Calculated properties

Q: What does r2SCAN meta-GGA give for Ti<sub>2</sub>TaNbRu<sub>2</sub>Al<sub>10</sub> (I4/mmm)?
A: The atomic volume is 15 Å³ per atom.

Task: estimate the rMS-RPBEl result for LaNi2C4 (I41/amd) (on the lattice of LaNi2O4).
Answer: calculated band gap 0.0 eV

Q: What does r2SCAN meta-GGA give for CsNiO<sub>2</sub> (Cmcm) (magnetic ordering: ferromagnetic)?
A: The calculated band gap is 0.0 eV.

Task: estimate the r2SCAN meta-GGA result for Be<sub>3</sub>SeTe<sub>2</sub> (Cc).
Answer: directionally averaged hole effective mass (harmonic mean) 0.358 m₀